Calculated properties

MgCd₃S₂Se₂ in P3m1, no. 156; DFT (PBEsol) (remark: doubtful); orientationally averaged electronic relative permittivity ε_r,∞ 6.202; n_avg (long-wavelength limit, mean over directions) 2.490
Sc₂InGaO₆ in P6̄m2, no. 187; r2SCAN meta-GGA; electron band mass 0.43 m₀
Y4P2S3 in P-6m2; HSEsol (remark: doubtful: the step to a band edge, which was taken from another method's bands, may not hold here); calculated band gap E_g 0.00 eV
B2 CoFe in Pm3̄m, no. 221, +2% [111] uniaxial strain; WC; average DOS within approximately ±0.2 eV of the Fermi level 0.754 states/eV per atom; average electron speed at the Fermi level 3.741 10⁵ m/s; spin polarisation in the vicinity of the Fermi level -58.56 %; maximum local spin moment 2.737 Bohr magnetons; vs expt.: unstrained CoFe (Pm-3m): ordered moment = 2.9 μB (for Fe)
Cs₂YAsSe in P6̄m2, no. 187, +0.8% [112̄0] uniaxial strain; PET-OMat-S (machine-learned potential) (remark: doubtful: it relaxed to a cell whose proportions differ from the given one's by over 8%); volume 49.3 Å³ per atom
HfSn2N4 in Pm; DFT (PBEsol) (remark: doubtful); formation energy per atom -0.36 eV atom⁻¹
KCeTiO₄ in P4/nmm, no. 129; DFT (PBEsol) (remark: doubtful); average DOS within approximately ±0.4 eV of the Fermi level 0.671 states/eV per atom; spin polarisation in the vicinity of the Fermi level 74.10 %
WSSe, two-dimensional structure, -1% equibiaxial in-plane strain; SevenNet-0 (machine-learned potential) (remark: without LO-TO splitting); highest optical phonon frequency at Γ 391 1/cm